First-principles data

Crystal; System; Theory; Remark; Result
V_O–S complex near the a-Al₂O₃/a-InGaZnO₄ interface; 2.4 Å deep in a-InGaZnO₄, measured from interface 1; HSE06; "one site in one model; a metastable level; the glass itself may hold the carrier; includes a wider rearrangement of the stack; this method missed its lab check"; (+3/+2) charge transition level above the VBM of amorphous InGaZnO₄ 0.59 eV
substitutional C on the O site plus added H near the a-SiO₂/a-InGaZnO₄ heterointerface (interface model 2); 1.7 Å deep in a-SiO₂, measured from interface 1; HSE06; "one site in one model; one charge is only metastable; this method missed its lab check"; "(+1/0) charge transition level above the VBM of amorphous InGaZnO₄ 2.91 eV; (0/-1) charge transition level above the VBM of amorphous InGaZnO₄ 3.72 eV"